Computed values

GaAl$_{6}$P$_{3}$As$_{4}$ (space group C2/m, no. 12) / PET-OMat-S (machine-learned potential) / enthalpy of formation: -0.22 eV atom⁻¹
BeTe (space group P4$_{2}$/mnm, no. 136) / PBEsol / enthalpy of formation: -0.28 eV atom⁻¹
monoclinic Ga$_{2}$S$_{3}$ / PET-OMat-S+D3(BJ) (machine-learned potential) / enthalpy of formation: -0.77 eV atom⁻¹ [observed: formation enthalpy = -516.3 kJ/mol, or -1.07 eV/atom (298 K)]
In$_{2}$GaAs$_{3}$ (space group Cmc2$_{1}$, no. 36) / LDA (remark: doubtful: it includes the strain energy of another functional's geometry) / enthalpy of formation: -0.22 eV atom⁻¹
Cs2NaInI4 (space group P2/m) / SevenNet-l3i5 (machine-learned potential) / enthalpy of formation: -1.30 eV atom⁻¹
KAuO$_{2}$ (space group C2/m, no. 12) / HSE06 (remark: doubtful: two programs disagree under PBEsol) / enthalpy of formation: -0.75 eV atom⁻¹
SnSi4C5 (space group P3m1) / PBEsol / enthalpy of formation: 0.04 eV atom⁻¹
CrCo$_{2}$Zn (space group Fm$\bar{3}$m, no. 225) / r2SCAN / enthalpy of formation: 0.18 eV atom⁻¹
Sb$_{3}$S$_{2}$ (space group I4/mmm, no. 139) / r2SCAN+rVV10 / enthalpy of formation: 0.14 eV atom⁻¹
ScAlB$_{4}$ (space group P6/mmm, no. 191), (1,1) superlattice / PET-OMat-S (machine-learned potential) / enthalpy of formation: -0.48 eV atom⁻¹
LuTeH (space group P$\bar{6}$m2, no. 187) / r2SCAN+D4 / enthalpy of formation: -1.24 eV atom⁻¹
VPd$_{2}$Ag (space group P4/mmm, no. 123) / MS1 / enthalpy of formation: -0.22 eV atom⁻¹
In2IClBr4 (space group P1) / r2SCAN+rVV10 (remark: doubtful: it includes the strain energy of another functional's geometry) / enthalpy of formation: -1.20 eV atom⁻¹
Mg$_{2}$HfO$_{4}$ (space group C2/m, no. 12) / r2SCAN / enthalpy of formation: -3.33 eV atom⁻¹
beta-CuCNS (space group P6$_{3}$mc, no. 186) / PET-OMat-S (machine-learned potential) / enthalpy of formation: 0.08 eV atom⁻¹
CaF2-type NiSi$_{2}$ / PET-OMat-S (machine-learned potential) / enthalpy of formation: -0.35 eV atom⁻¹ [observed: formation enthalpy = -85.8 kJ/mol, or -0.296 eV/atom]
Ti$_{4}$Zr$_{4}$Bi$_{3}$Sb (space group Amm2, no. 38) / PBEsol / enthalpy of formation: -0.30 eV atom⁻¹
MgScTi$_{2}$N (space group P4/mmm, no. 123) / optB88-vdW / enthalpy of formation: -0.84 eV atom⁻¹
Ca$_{2}$MgH$_{6}$ (space group P$\bar{3}$m1, no. 164) / SCAN / enthalpy of formation: -0.51 eV atom⁻¹
CaNi2Ga (space group P63/mmc) / r2SCAN+rVV10 / enthalpy of formation: -0.36 eV atom⁻¹
TiNb2Au9 (space group P-3m1) / MACE-MPA-0 (machine-learned potential) / enthalpy of formation: 0.09 eV atom⁻¹
Rb$_{2}$LiTcO$_{4}$ (space group I$\bar{4}$, no. 82) / r2SCAN+D3(BJ) / enthalpy of formation: -1.79 eV atom⁻¹
Pb$_{2}$Sn$_{2}$HgS$_{5}$ (space group Cm, no. 8) / LAK (remark: doubtful: it includes the strain energy of another functional's geometry) / enthalpy of formation: -0.48 eV atom⁻¹
HgS (space group P4$_{2}$/mnm, no. 136) / r2SCAN / enthalpy of formation: -0.20 eV atom⁻¹ [observed: HgS (phase not stated): formation enthalpy = -0.301 eV/atom (298 K)]